{"formula": "the reaction Ir(MeCp)(cod)* → Ir(cyclo[C(CH2)CHCHCHCH])(cod)* + H* on Ir(211) precovered with 5.5 H per nm²", "case": "1.82 nm² cell, cod: 1,5-cyclooctadiene", "xc": "harmonic transition-state theory on r2SCAN+rVV10//rev-vdW-DF2", "remark": "the same calculation in rev-vdW-DF2 missed its lab check on clean surfaces' barriers; an adsorbate's ring lies on the surface, and has nearly left its metal; the barrier may be far too high, as the path may not begin at the reactant's lowest pose; may be too fast, as any rise to the separated fragments isn't counted", "log10 of the rate constant of the forward reaction in s⁻¹ at 200 °C": 6.7, "log10 of the rate constant of the forward reaction in s⁻¹ at 300 °C": 7.7, "log10 of the rate constant of the forward reaction in s⁻¹ at 400 °C": 8.3}
{"formula": "excess Pd atom in non-crystalline NbN", "case": "geometry-optimized from the largest cavities, site average", "xc": "r2SCAN", "remark": "a learned potential made the glass", "atoms-in-molecules (AIM) charge on Pd in its relaxed site [e]": -0.38, "Bader volume of Pd at rest [Å³]": 18.3, "magnetic moment on Pd at its relaxed site [Bohr magnetons]": 0, "first-neighbour distance of the Pd atom at its local energy minimum [Å]": 2.17}
{"formula": "HfO₂", "case": "oxygen recoil atom, monoclinic P2_1/c baddeleyite structure with a < b < c and β = 99°, CN = 3 (Hf), 192-atom cell, 0 K, knock-on direction [0.56 1 0.7], 55° off aiming at a bonded neighbour, line of flight 0.8 Å from the O atom 2.7 Å in front", "xc": "r2SCAN molecular dynamics", "peak displacement of the struck atom (32.6 eV recoil) [Å]": 3.97, "peak displacement of the struck atom (35.7 eV recoil) [Å]": 6.95}
{"formula": "thermal ALD of CuAl2 on Al/Cu-terminated θ-CuAl2(101) from Cu(P(CH3)3)(acac), then Al(CH3CH(CH2)CH3)3", "case": "doses: 10 Pa for 2 s then 100 Pa for 10 s, with 5 s purges, acac: acetylacetonate", "xc": "a mean-field microkinetic model on optB88-vdW//rev-vdW-DF2 (worse than guessing on published processes)", "remark": "this model missed its lab check; growth from the precursor alone may be false; the precursor already loosens a ligand as it lands; the model has no sink for the precursor's carbon, so any that stays limits growth; saturation is unsure, as dense layers rebuild the surface; growth, off the film's composition, with solid Al2O3 favoured; the co-reactant alone keeps depositing its own metal", "net GPC (Al, 400 °C) [atoms/nm²]": 6.5, "net GPC (Cu, 400 °C) [atoms/nm²]": 0.43}
{"formula": "wurtzite GaN", "sg": "P63mc", "case": "Li on Ga's site next to Mg on Ga's site, net spin 1 μB at charge 0 and 2 μB at charge -1, in a metastable form at charge 0", "xc": "HISS + one-dimensional multiphonon theory with HSE06 coupling", "remark": "may be a broken-symmetry spin state; near or past the s-wave limit, so it only shows fast capture; such values missed their lab check badly, and real capture can be far faster", "direct nonradiative multiphonon hole capture cross section at T = 300 K, initial charge state -1 [cm²]": 1.1e-12}
{"formula": "PtAl₂", "sg": "Fm3̄m, No. 225", "case": "Sb-for-Pt substitution, chemical potentials bounded by the elemental phases or spontaneous vacancy formation, competing compounds not considered", "xc": "RPBE on r2SCAN geometries", "remark": "not checked against measurements", "heat of solution of bulk antimony at the Pt-rich limit [eV]": 2.45, "heat of solution of bulk antimony at the Al-rich limit [eV]": -0.19}
{"formula": "amorphous In-Ga-Zn oxide (In:Ga:Zn = 3:1:1)", "case": "Zn atom (bonded to 4 O; 3.91 Å from the defect) at interstitial H (charge -1; as H on metal; nearest metals Zn at 1.6 Å, In at 2.3 Å, In at 2.6 Å, Zn at 3.7 Å and Ga at 3.7 Å)", "xc": "r2SCAN", "remark": "such values missed their lab check; a learned potential made the glass; usually not the lowest form at this charge; includes a lasting rearrangement of the glass", "C_Q(⁶⁷Zn) [MHz]": 30.4, "EFG asymmetry parameter η": 0.88}
{"formula": "amorphous Ni₂Si (a-Ni₂Si)", "case": "quenched from the melt, started from a ferromagnetic spin configuration", "xc": "PBEsol", "remark": "a learned potential made the glass", "typical distance from each Si atom to its closest Si neighbor [Å]": 2.71, "typical d(Si–nearest Ni) [Å]": 2.23, "typical distance from each Ni atom to its closest Ni neighbor [Å]": 2.44}
{"formula": "breaking of the Si-O bond in a cluster model of SiO₂, SiF₃-OSi(OH)₃, on reaction with OH⁻ in the aqueous phase", "case": "associative alternative to the lowest reaction path identified, at 1 M etchant with 4 more explicit waters", "xc": "ωB97M-V/SMD//B3LYP-D4", "remark": "this method missed its lab check; the vibrations don't confirm a saddle", "ΔG‡ at 25 °C (maximum rise in G from the reactants or any prior minimum) [kJ mol⁻¹]": 67.2}
{"formula": "amorphous In-Ga-Zn oxide (In:Ga:Zn = 2:3:1)", "case": "O atom (bonded to 3 In and 1 Zn; 3.02 Å from the defect) at an O vacancy holding one H (charge +1; as H on metal; the missing O was bonded to 2 In and 2 Ga; nearest metals Ga at 1.9 Å, In at 2.3 Å, Ga at 2.5 Å, In at 2.8 Å and Ga at 3.6 Å)", "xc": "HSE06 on r2SCAN geometries", "remark": "such values missed their lab check; a learned potential made the glass", "oxygen-17 quadrupolar coupling C_Q [MHz]": -2.91}
{"formula": "carbon vacancy close to the interface between a SiO₂ overlayer and 4H-SiC(112̄0)", "case": "depth 0.8 Å on the 4H-SiC side of interface 2, 1O+3Si coordination", "xc": "HSE06", "remark": "one site in one model; shallow levels aren't counted; the defect moves or rebonds away from this site; includes a wider rearrangement of the stack", "stable charge state for EF at the 4H-SiC conduction band minimum [e]": 0.00}
{"formula": "zinc-blende SiGe", "sg": "F-43m", "case": "Sn on Ge's site next to interstitial H, an ordered alloy, charge 0, spin 1/2, about C3v symmetry, nucleus: Si with 4 Ge at 2.40 to 2.41 Å and 1 H at 2.53 Å, 5.93 Å from the atom with the most spin, mean of 3 alike", "xc": "HSE06", "remark": "this charge is never the stable one; sensitive to the k-mesh", "spin density integrated over the atom's Voronoi cell [electrons]": 0.022, "p-orbital spin population in the atom's PAW sphere [electrons]": 0.010}